Simulation summary

Q: What does r2SCAN with spin–orbit coupling give for holes in Rh₃Bi₂S₂ (space group C2/m) (remark: The undoped crystal's own electrons and holes change the coefficient by 10 μV/K or more up to 10²¹ per cm³ at 300 K, up to 10²¹ at 600 K and up to 10²¹ at 900 K, and the second set's often at heavier doping and lower temperature too. Those values, of which some even have their sign reversed, hang on the overlap, and on giving electrons and holes the same relaxation time. r2SCAN can close a real gap)?
A: The Seebeck coefficient at 900 K (doping 1e+18 per cm³) is 1 μV/K, the Seebeck coefficient at 900 K (doping 1e+19 per cm³) is 1 μV/K, the Seebeck coefficient at 900 K (doping 1e+20 per cm³) is 1 μV/K and the Seebeck coefficient at 900 K (doping 1e+21 per cm³) is -3 μV/K.